DFT results

Calculations on ordered Hf₀.₂₅Ti₀.₇₅Si (Pmc2₁) with MGGAC yield a density of states within about 0.4 eV of the Fermi energy of 0.339 states/eV per atom.
With DFT-PBEsol, we obtain for Ti₂Pd₃ (110) (Cmcm) (4.4 Å thick layer) a surface energy σ of 1.94 J m-2.
With DFT-PBEsol, we obtain for P on the Se site in BiSeO (I4/mmm) (site fraction 1/10) (remark: doubtful: the moment doesn't fit the electron count, so bands are partly filled on this k-mesh) a net spin magnetic moment per cell of 0.886 Bohr magnetons and a maximum atom-resolved spin moment of 0.141 Bohr magnetons.
Calculations on Zn on the Sn site in L12 Pt₃Sn (with 11.1% zinc) with AM05 yield a density of states within about 0.4 eV of the Fermi energy of 0.410 states/eV per atom.
Calculations on Mg₂GeSi₂O₈ (001) (C2/m) (15.2 Å thick layer) with DFT-PBEsol yield a CBM depth below vacuum of 4.18 eV.
Calculations on HfNbSn₂S₈ (Pm) with rVV10 yield a formation energy per atom of -0.92 eV atom⁻¹.
With DFT (LDA), we obtain for an ultrathin sheet of MnSnSe₄ (C2/m) (2 monolayers) a computed bandgap energy of 0.00 eV.
With optB86b-vdW, we obtain for the (110) surface of CaZn (Pm-3m) (20.4 Å film) an electron work function of 3.26 eV.
With HSE03, we obtain for Mg on the Pb site in Th₅Pb₃ (P6₃/mcm) (site fraction 1/12) a density of states within about 0.4 eV of the Fermi energy of 0.703 states/eV per atom.
Calculations on a neutral Ba vacancy in Ba₃Pd₄Au₄ (I-42m) (supercell size: 33 atoms) with DFT (r2SCAN) yield a density of states within about 0.4 eV of the Fermi energy of 0.434 states/eV per atom.
Calculations on CaPtSi (010) (Pnma) (8.7 Å thick layer) with DFT (r2SCAN) yield a density of states within about 0.2 eV of the Fermi energy of 0.421 states/eV per atom.
Calculations on Zr₃S₂Te₄ (P3m1) with r2SCAN+D3(BJ) yield a formation energy per atom of -1.32 eV atom⁻¹.
Calculations on LaPdGeN (100) (P4/nmm) (3.9 Å thick layer) with vdW-DF-cx (remark: doubtful) yield an electron work function of 2.57 eV.
With r2SCAN+D3(BJ)-ATM, we obtain for ordered Hf₀.₅Zr₀.₅Ta₀.₂₅Nb₀.₇₅Sn (C2) a formation energy per atom of -0.41 eV atom⁻¹.
With DFT-PBEsol, we obtain for Sc3Au2Ga4 (C2/m) a Debye characteristic temperature from elastic data of 323.4 K.
Calculations on Ca₃Zn (Pnma) with r2SCAN+rVV10 yield a density of states within about 0.4 eV of the Fermi energy of 0.972 states/eV per atom.
Calculations on Mn₃Co₄Pt (P-4m2) with PBEsol+DMFT yield a max. long-lived d moment (PM state) of 3.557 Bohr magnetons and a max. instantaneous d moment of 3.722 Bohr magnetons.
With DFT-PBEsol, we obtain for VMo (Pm-3m) a density of states within about 0.2 eV of the Fermi energy of 0.655 states/eV per atom, an average electron speed at the Fermi level of 6.925 10⁵ m/s, a polycrystalline shear modulus in the Voigt-Reuss-Hill approximation of 76.54 GPa, a Young's modulus (Voigt–Reuss–Hill average) of 207.9 GPa, a c11 of 412.6 GPa and a c12 of 159.3 GPa.
Calculations on an ultrathin sheet of ThSe₂Cl₂ (C2/m) (2 monolayers) with r2SCAN+D3(BJ) yield a CBM depth below vacuum of 4.32 eV.
Calculations on Pu₂Zn₃Pd (R-3m) with DFT (r2SCAN) (remark: not the ground state) yield a computed bandgap energy of 0.00 eV.
With DFT-PBEsol, we obtain for In on the Zn site (site 4 of 4) in HgZn₂Se₃ (P3m1) (site fraction 1/12) (remark: doubtful) a substitution energy E_sub of 0.91 eV.
With DFT-PBEsol, we obtain for Sr3In4Ge2 (C2/m) a density of states within about 0.2 eV of the Fermi energy of 0.241 states/eV per atom.
With DFT (r2SCAN), we obtain for Ir₃InB (R-3m) a density of states within about 0.4 eV of the Fermi energy of 0.382 states/eV per atom.
With DFT-PBEsol, we obtain for a neutral Y vacancy (next to 2 Pd and 6 Rh) in Y6Rh5Pd (Cmmm) (36-atom cell, from the pure elements) a ΔEf of 3.18 eV.
Calculations on Nb₃Ru₄Al (110) (P4/mmm) (6.5 Å thick layer) with HISS yield a density of states within about 0.2 eV of the Fermi energy of 0.520 states/eV per atom.
With PET-OMat-S (machine-learned potential), we obtain for Cs₂TaI₆ (Fm-3m) a formation energy per atom of -1.09 eV atom⁻¹.
Calculations on Sn substituting for Al in YAlO3 (Pnma) (1 in 8) with DFT-PBEsol yield a net spin magnetic moment per cell of 1 Bohr magnetons and a maximum atom-resolved spin moment of 0.224 Bohr magnetons.
Calculations on Cs on the Ba site in NaCl-type BaPo (site fraction 1/16) with r2SCAN+D3(BJ)-ATM yield a substitution energy E_sub of 2.92 eV.
With DFT (r2SCAN), we obtain for a neutral N vacancy (next to 3 Hf, 1 N and 3 V) in HfNb2VN4 (P3m1) (32-atom cell, from the pure elements) (remark: doubtful) a ΔEf of 2.80 eV.
With DFT (r2SCAN), we obtain for Nb₈Au (100) (I4/mmm) (9.7 Å thick layer) a density of states within about 0.2 eV of the Fermi energy of 1.203 states/eV per atom.
Calculations on Sb on the Sn site (site 2 of 2) in K₃AuSn₄ (Pmmn) (site fraction 1/16) with hybrid DFT (HSE06) yield a computed E_gap (HOMO-LUMO) of 0.000 eV.
Calculations on Ga4Se3S (Cm) with rev-vdW-DF2 yield a reciprocal of the direction-averaged inverse hole effective mass of 0.247 m0.